Simulation summary

1. low-density a-InGaZnO4 (ρ = 5.53 g/cm³), In atom (neighbours O at 2.06, 2.10, 2.13, 2.14 and 2.40 Å; nearest metal Ga at 3.22 Å), defect-free quenched configuration #6: r²SCAN ΔSCF (remark: not checked against measurements; a learned potential made the glass) core-level In 3d binding-energy shift (relative to its element's mean in the defect-free film) 0.06 eV